Computed values

We ran PET-MAD-S 1.6 (machine-learned potential) on MgSnGe$_2$N$_4$ in Cm, #8 and found that its volume is 13.3 A^3/atom.
When Cr$_2$WMoN$_4$ in P3m1, #156 is calculated with GGA-PBEsol (remark: doubtful), the volume is 8.9 A^3/atom.
We ran SCAN on Ba$_2$HfZrO$_6$ in P4/mmm, #123 and found that its volume is 14.6 A^3/atom.
We ran optB88-vdW on Pt$_2$SSe$_3$ in Pm, #6 (remark: doubtful: it relaxed to a cell whose proportions differ from the given one's by over 8%) and found that its volume is 21.5 A^3/atom.